clean Ni(111), ordered monolayer of the phosphonic acid C11H25O3P (R-PO(OH)2 → RPO3H* + ½ H2, R = undecyl), areal density 4.81 nm⁻², 1-molecule supercell by rev-vdW-DF2 (remark: not checked against measurements; uncertain by about 0.2 μB) => change in the ferromagnetic slab's spin magnetic moment on monolayer formation 0.2 μB per molecule
N-covered NiAl(110) at a coverage of 13.0 N atoms/nm², starting from the clean surface, reaction NH3(g) → N(surface) + 3/2 H2(g), 0.92 nm² supercell by RPBE//r²SCAN+rVV10 (remark: r2SCAN+rVV10 missed its lab check; a rebuilt layer, which a real surface needn't reach; its electronic state is in doubt; r2SCAN+rVV10's magnetism here may be an artefact) => average reaction energy from zero to this coverage 0.67 eV
Co(iPr-dad)2 adsorbed on Co/Si-terminated CoSi(100) precovered with 0.6 iPr-dad per nm², 1.56 nm² cell, iPr-dad: 1,4-diisopropyl-1,4-diazabutadiene by RPBE//rev-vdW-DF2 (remark: the same calculation in rev-vdW-DF2 missed its lab check on clean surfaces) => adsorbate binding energy (negative = attractive) 1.09 eV, change in adsorbate binding energy from the clean surface (positive = weakened, negative = strengthened) 0.34 eV
amorphous Al2O3 on bixbyite In2O3(001), W on In's site with added H (charge +3; spin moment 1 μB; at the interface; nearest its centre are O at 0.9 Å, H at 1.5 Å and W at 1.5 Å) in a stack by PBEsol on HSE06 geometries (remark: atoms' shifts narrowly missed their lab check; one small model of the interface; includes a wider rearrangement of the stack) => defect-induced initial-state O 1s core-level shift for one atom 3.7 Å from the defect center 0.56 eV, initial-state O 1s core-electron binding energy shift (ΔCEBE) induced by the defect on one atom lying 3.8 Å from its centre, the lower in value of 2 classes at that radius 0.86 eV, defect-induced ΔE_B(O 1s) (initial state, one atom 3.8 Å from the defect center, higher of 2 distinct values there) 1.15 eV, defect-induced initial-state Al 2p core-level shift for one atom 4.4 Å from the defect center 0.61 eV
WSe2-MoSe2-WSe2 sandwich structure with AbA-CaC-AcA stacking order from bottom to top, stacking written from the bottom layer up, anion sites capitalized, lattice mismatch fully accommodated by strain by optB86b-vdW (remark: not checked against measurements; sensitive to the choice of valence shells) => per-interface interlayer cohesive energy 25.11 meV/Å²
amorphous In-Zn oxide (In:Zn = 2:1), O atom (bonded to 2 In and 2 Zn at 1.97 to 2.23 Å), defect-free, quenched sample 6 by HSE06 on r²SCAN geometries (remark: such values missed their lab check; a learned potential made the glass) => ¹⁷O QCC (C_Q) 2.03 MHz
Si dangling bond with mixed Ge/O/Si backbonding near the interface of a HfO2/SiO2 stack on Si0.75Ge0.25(001) pseudomorphic to Si, 0.6 Å into the Si0.75Ge0.25 from interface 1, the upper (001) face of Si0.75Ge0.25 against SiO2, total charge 0, reaction: Si-F → bare Si + F in a nearby bond by RPBE (remark: one path at one site in one model; the bonds that change differ from those named; a higher saddle may be missing; more than one step, with one saddle converged; not checked against measurements) => forward activation energy 2.87 eV, backward barrier 0.65 eV
amorphous In-Ga-Zn oxide (In:Ga:Zn = 1:3:6), O atom (bonded to 1 Ga and 3 Zn; 2.67 Å from the defect) at an O vacancy with one H 2.9 Å away (charge -1; as H on metal; the missing O was bonded to 1 Ga and 2 Zn; the metals nearest to the vacant site are Ga at 1.5 Å, Zn at 1.7 Å, Zn at 1.8 Å, Zn at 2.7 Å and Ga at 3.3 Å) by r2SCAN meta-GGA (remark: such values missed their lab check; a learned potential made the glass; metals trap two of the electrons, and in HSE06 such forms are almost never as stable as charge +1) => ¹⁷O QCC (C_Q) 3.51 MHz, asymmetry parameter η of the electric field gradient tensor 0.61
Al2O3 on (0001) Al0.25Ga0.75N, Al atom (bonded to 1 O at 1.81 Å and 3 N at 1.89 to 1.91 Å; bonded to the added O; 1.7 Å into the Al0.25Ga0.75N from the interface at the N face (000-1) of Al0.25Ga0.75N) at an N dangling bond (backed by two Ga and one Al) with O in place of the N (charge 0; 1.2 Å into the Al0.25Ga0.75N from the interface at the N face (000-1) of Al0.25Ga0.75N) in a stack by r²SCAN ΔSCF on HSE06 geometries (remark: atoms' shifts narrowly missed their lab check; one small model of the interface; the glass has partly ordered; the frozen core made Al's shifts 12% off in test molecules) => Al 2p BE shift (reference: mean line position inside defect-free Al0.25Ga0.75N) 0.41 eV
amorphous InGaZnO4 (cooled at 270 K/ps), O atom (neighbours Ga at 1.88 Å (which has 4 O), In at 2.08 Å (5 O), Zn at 2.28 Å (5 O), In at 2.36 Å (6 O)), defect-free, quenched sample 7, 1 eV broadening, energy scale calibrated to ZnO's measured peak by r²SCAN with half a core hole (remark: such values missed their lab check; a learned potential made the glass) => O K-edge absorption onset at a cross section of 0.25 Mb 531.55 eV, center of gravity of the O K-edge absorption from 528 to 548 eV 538.62 eV, photon energy of the 1st of 2 absorption maxima at the oxygen K edge 533.8 eV, O K-edge photoabsorption peak location (no. 2 of 2) 536.9 eV
non-crystalline In-Zn oxide of metal composition In:Zn = 1:3, O atom (neighbours Zn at 1.98 Å (which has 4 O), Zn at 2.02 Å (4 O), In at 2.17 Å (5 O), In at 2.37 Å (6 O)), quenched structure 6, no defects, broadening of 1 eV, energy axis shifted so the ZnO peak matches experiment by r²SCAN with a full core hole (remark: not checked against measurements; a learned potential made the glass) => O K-edge absorption intensity at the top of peak 1 of 3 (as a cross section) 0.92 Mb, cross section at the 2nd of 3 maxima in the O K-edge NEXAFS 0.88 Mb, O K-edge XANES intensity at the top of peak 3 of 3 (as a cross section) 0.42 Mb
one adsorbed Nb atom on an Ta(100) substrate by r²SCAN+rVV10 (remark: this method missed its lab check on barriers) => minimum activation energy for surface diffusion by hopping 0.693 eV
titanium nitride (TiN) (Fm-3m, no. 225), ordered alloy with Hf substituting for 1 of 8 Ti atoms, neutral Ti7HfN8 cell of symmetry Fm-3m, in tension along [100], other stresses relaxed by RPBE (remark: not checked against measurements; earlier instabilities weren't tested; the pure host has one before its peak) => tensile σ_ideal (first true-stress peak) 27.4 GPa, nominal tensile strain at the stress maximum 12.5 %, ideal tensile strength change (σ_alloy − σ_host)/σ_host -3.2 %
non-crystalline Ga-Zn oxide of metal composition Ga:Zn = 1:5, O atom (bonded to 4 Zn; 3.72 Å from the defect) at interstitial H (charge +1; as a hydroxyl; nearest metals Zn at 2.4 Å, Zn at 2.5 Å, Zn at 2.5 Å, Zn at 2.6 Å and Zn at 2.6 Å) by HSE06 on r²SCAN geometries (remark: such values missed their lab check; a learned potential made the glass) => ¹⁷O QCC (C_Q) 2.20 MHz
C2H6(ads) → 2 CH3(ads) on Ir(100) by harmonic transition-state theory on RPBE//rev-vdW-DF2 (remark: only an estimate, as no saddle converged) => lg(k_rev/s⁻¹) at 300 °C, site-normalised, unit coverages 0.0, log10 of the fraction of gas-phase collisions with the surface that lead to reaction at 300 °C -18.9
amorphous In-Ga oxide (In:Ga = 1:2), O atom (bonded to 2 In and 1 Ga; 2.92 Å from the defect) at interstitial H (charge -1; as a hydroxyl; nearest metals Ga at 2.4 Å, Ga at 2.5 Å, Ga at 2.5 Å, In at 2.9 Å and Ga at 3.2 Å) by r2SCAN meta-GGA (remark: not checked against measurements; a learned potential made the glass; metals trap two of the electrons, and in HSE06 such forms are almost never as stable as charge +1; without the cell's charged background, about 0.2 eV higher per unit of positive charge; with the core hole its sign may differ) => initial-state O 1s core-level binding energy shift relative to the O average in the defect-free film -0.38 eV, initial-state O 1s core-level binding energy shift relative to the same atom in the defect-free structure -0.20 eV
gadolinium-doped Hf0.75Zr0.25O2 in the polar Pca2_1 phase, Gd on 6.25% of cation sites with compensating V_O on 1.56% of O sites, zero stress, single Hf23Zr7Gd2O63 SQS, single domain, axis 1 ∥ long axis, axis 3 ∥ P (fluorite reference) by r2SCAN meta-GGA (remark: not checked against measurements) => elastic constant C11 359 GPa, elastic constant C22 386 GPa, elastic constant C33 383 GPa, elastic constant C23 126 GPa, elastic constant C13 109 GPa, elastic constant C12 140 GPa
NO adsorbed on PF3-precovered Rh(111) with 3.0 PF3 per nm², supercell area of 1.01 nm² by optB88-vdW//rev-vdW-DF2 (remark: the same calculation in rev-vdW-DF2 missed its lab check on clean surfaces) => adsorbate binding energy (negative = attractive) -2.60 eV, change in adsorbate binding energy from the clean surface (positive = weakened, negative = strengthened) 0.00 eV
HZO (HfZrO4) (Pc, no. 7), Mg_{Hf}–C_{O} center, polar orthorhombic phase, alternating Hf/Zr (001) layers, charge state -1, S = 1/2, O site coordinated by 2 Hf and 1 Zr (average distance 2.11 Å), approximately C1 symmetry by HSE06 hybrid DFT => spin population summed over all C atoms 0.61 electrons, spin population summed over all Hf atoms 0.06 electrons, spin population summed over all Mg atoms 0.02 electrons, spin population summed over all O atoms 0.25 electrons, spin population summed over all Zr atoms 0.07 electrons
interstitial O2 in amorphous In-Zn-O (In:Zn = 1:1), mean over sites beside voids by HSE06 (relaxed in HSE06) (remark: a learned potential made the glass; not checked against measurements, and a related check on crystals missed) => defect correlation energy U_eff 0.20 eV
SiH2Cl2* → SiH2Cl* + Cl* on Si-terminated NiSi2(111) with 15.6 Si/nm² preadsorbed, supercell area of 1.15 nm² by harmonic transition-state theory on rev-vdW-DF2 (remark: this method missed its lab check on clean surfaces' barriers) => log₁₀ of the forward rate constant k_f (s⁻¹) at 200 °C 6.2, log₁₀ of the forward rate constant k_f (s⁻¹) at 300 °C 7.2, log₁₀ of the forward rate constant k_f (s⁻¹) at 400 °C 8.0, log10 of the fraction of gas-phase collisions with the surface that lead to reaction at 300 °C -6.0
interstitial H near the Al2O3/In-terminated InP(001) interface, 9.1 Å into the InP from interface 1, the upper cation-terminated (001) face of InP against Al2O3, bonded to 1 P at charge +1, bonded to 1 In at charge -1 by HSE06 hybrid DFT (remark: one site in one model; a metastable level; its depth differs with its charge; this method missed its lab check; includes rebonding) => vertical CTL from q = 0 to q = -1 with respect to the InP VBM 1.88 eV, Franck-Condon relaxation energy in charge state -1 after the vertical transition from 0 0.89 eV, vertical CTL from q = -1 to q = 0 with respect to the InP VBM 0.04 eV, Franck-Condon relaxation energy in charge state 0 after the vertical transition from -1 0.94 eV, ΔQ (0/-1) 8.4 amu^½ Å
thermal ALD of W on W(110) from WOCl4, then (CH3)2NNH2, doses: 10 Pa for 2 s then 100 Pa for 10 s, with 5 s purges by a mean-field microkinetic model on rev-vdW-DF2 (worse than guessing on published processes) (remark: this model missed its lab check; no growth of W, with solid WCl3 favoured; that may be false, as this functional puts deposition too far uphill) => net growth per cycle of tungsten at a deposition temperature of 200 °C 0.00 atoms/nm²
3C-silicon carbide, Be_{Si}, 3C polytype, charge 0, spin 1, about C2v symmetry, nucleus: Si with 4 C at 1.87 to 1.90 Å, 1.87 Å from the atom with the most spin, mean of 2 alike by DD-PBE0 on HSE06 geometries (remark: the isotropic part lacks core polarization) => A_iso(²⁹Si) 9.81 MHz, anisotropic HF interaction constant b for ²⁹Si (defined by A∥ = a + 2b) -0.80 MHz
(110) ZnF2 surface, ligand transfer F* + AlCl3 → Cl* + AlFCl2, which hands Cl to a top Zn atom (originally bonded to 5 F), 1.65 nm² supercell by r²SCAN+rVV10 (remark: this method missed its lab check on barriers; no saddle was found) => activation energy E_a, referenced to the adsorbed state 2.41 eV
Mo2N (I41/amd), free-standing 1.12 nm thick (101) film, 18 atomic layers, both faces Mo-terminated and cut 0.94 Å above the next Mo/N layer, 300 K, current along [010] by r2SCAN meta-GGA (remark: not checked against measurements) => Sharvin conductance per unit width 6.27 G₀/nm, Sharvin conductance per unit cross section G_Sh/A 0.432 ×10¹⁵ S/m², area-normalized ballistic conductance relative to bulk 0.468, conductivity ratio σ/σ_bulk assuming equal, constant relaxation times 0.276
Mo in place of one Ti atom 0.8 Å below the Si/Ti-terminated TiSi(210) surface, axes b < c < a by r²SCAN+rVV10 on rescaled rev-vdW-DF2 geometries (remark: the same calculation in rev-vdW-DF2 missed its lab check on pure metals) => substitution energy of Mo for Ti relative to bulk Mo and bulk Ti 0.78 eV, energy of segregation from the corresponding site 5.1 Å deep to this site (negative if favorable) -0.19 eV
thermal ALD of TiSi2 on Si-terminated C54-TiSi2(111) from Ti(N(CH3)2)2Cl2, then Si2Cl6, then H2, doses: 10 Pa for 2 s then 100 Pa for 10 s then 100 Pa for 10 s, with 5 s purges by a mean-field microkinetic model on optB88-vdW//rev-vdW-DF2 (worse than guessing on published processes) (remark: this model missed its lab check; growth from the precursor alone may be false; the model has no sink for the precursor's carbon, so any that stays limits growth; saturation is unsure, as dense layers rebuild the surface; no growth of TiSi2, with solid C favoured; that may be false, as this functional puts deposition too far uphill) => net growth per cycle of silicon at a deposition temperature of 200 °C -0.010 atoms/nm²
aluminum nitride (AlN), Ti_{Al}–Ge_{Al} center, charge -1, spin 1/2, about Cs symmetry, nucleus: Ti with 4 N at 1.88 to 2.20 Å and 1 Ge at 2.62 Å, part of the defect and with the most spin by DD-PBE0 on HSE06 geometries => net unpaired spin inside the atomic Voronoi polyhedron 0.843 electrons
O vacancy with added 2 H near the interface of HfO2/SiO2 on Si(001), d = 0.1 Å from interface 1 (upper Si(001)/a-SiO2 interface) into amorphous SiO2 by HSE06 hybrid DFT (remark: one site in one model; not checked against measurements) => −ΔE for the capture of 2 free H atoms, with q = 0 before and after capture 4.62 eV, energy released on binding 2 free H atoms, E_F = E_VBM of Si 4.62 eV, energy released on binding 2 free H atoms, E_F at mid-gap of Si 4.62 eV, binding energy w.r.t. 2 gas-phase H atoms (positive when bound), Fermi level at the conduction band edge of Si 4.62 eV
diniobium nitride (Nb2N) (P-31m, no. 162), interstitial fluorine (F_{i}) diffusion, parallel to the (001) plane, where diffusion is fastest, p(F2) = 1 bar, dilute limit, compound formation neglected by r²SCAN + harmonic transition-state theory (remark: not checked against measurements; one hop wasn't confirmed by a DFT saddle, so a barrier may be higher; beyond the dilute limit, so only a formal value) => base-10 logarithm of the permeability in atoms per meter per second at 100 °C 20.0, base-10 logarithm of the permeability in atoms per meter per second at 400 °C 18.9, base-10 logarithm of the permeability in atoms per meter per second at 800 °C 18.4
gas-phase protolysis Pt(CH3)2(cod) + (CH3)2NNH2 → Pt(CH3N(CH3)NH)(CH3)(cod) + CH4, cod: 1,5-cyclooctadiene by transition-state theory with Eckart tunneling on ωB97M-V//ωB97X-D3(BJ) (remark: this method missed its lab check on rates) => log10 k at 100 °C (high-pressure limit, k in cm³ molecule⁻¹ s⁻¹) -35.0, log10 k at 200 °C (high-pressure limit, k in cm³ molecule⁻¹ s⁻¹) -31.3, log10 k at 300 °C (high-pressure limit, k in cm³ molecule⁻¹ s⁻¹) -28.7, log10 k at 400 °C (high-pressure limit, k in cm³ molecule⁻¹ s⁻¹) -26.8